Computed values

α-cristobalite SiO₂(101) with a single-silanol density of 4.9 nm⁻², band of the rock of CH3 bonded to Al (the lower in wavenumber of 2 such; 2 modes per cell) at the reacting site after the step Hf-O-H* + AlMe3 → Hf-O-AlMe2* + CH4 (earlier: HfCl4 binds at O-H and loses Cl as HCl, then H2O replaces the grafted group's Cl with OH, releasing HCl (three times)), cell area 1.6 nm² / GGA-PBEsol (remark: not checked against measurements; the product may have lower forms) / integrated IR absorption intensity per cell, polarised along the surface normal 8.7 km/mol